Computed values

* Pb3CdS4 in Pmmm, orthorhombic, +2% (001) biaxial strain: SevenNet-0 (machine-learned potential) energy relative to the unstrained cell 5.556 meV/atom, mean in-plane stress, positive in tension 1.714 GPa
* V2C in Fd-3m: r2SCAN density of states within about 0.4 eV of the Fermi level 0.894 states/eV per atom
* ordered Al0.75Ga1.25O3 in P1, triclinic: PBE formation energy -2.2 eV/atom
* Pb2BiPS6 in C2/m, monoclinic: RPBE (remark: doubtful) density of states within about 0.2 eV of the Fermi level 0.273 states/eV per atom
* NaLiV2O4 in P-3m1: PET-MAD-S 1.6 (machine-learned potential) bulk modulus 167 GPa
* In3AlN4 in Pm, -3% biaxial strain in the (001) plane: r2SCAN volume 14 Å³/atom
* K10N3I in P-6m2, hexagonal, +1.2% uniaxial strain parallel to [0001]: PBEsol lattice constant a 10.36 Å, lattice constant c 5.499 Å, density 1.819 g/cm³, mean distance to the nearest neighbour 2.898 Å, shortest distance from I to its first shell of neighbours 3.988 Å, longest distance from I to its first shell of neighbours 3.988 Å
* Mo2N in I41/amd, +2% uniaxial strain along [001]: LDA lattice constant a 4.168 Å, lattice constant c 8.067 Å, density 9.759 g/cm³, mean distance to the nearest neighbour 2.082 Å, shortest distance from N to its first shell of neighbours 2.082 Å, longest distance from N to its first shell of neighbours 2.085 Å; vs experimental value: unstrained Mo2N (β, tetragonal, I41/amd): a = 4.204 Å, density = 9.3 g/cm³